SiO2 (amorphous, free surface OH: 1.4 nm⁻²), etch step (*O)SiF3 + H2O(g) → *OH + SiF3(OH)(g) (H2O breaking the last Si-O back bond; once the site has reacted with 2 HF), scission of the 1.59 Å bond at the Si with starting bonds Si-F 1.56, 1.57, 1.58 Å and Si-O 1.59 Å, in-plane cell area 1.45 nm²
functional: HSE06-D3(BJ)//r2SCAN+rVV10
remark: r2SCAN+rVV10 missed its lab check on barriers; a higher saddle may lie on the way; one patch of a glass that a learned potential made; one site of one small amorphous model; the surface is metastable, as it has a lower form
activation energy from the adsorbed state: 1.09 eV
transition-state energy relative to the separated reactants: 0.55 eV
Ea,rev (from adsorbed products): 0.92 eV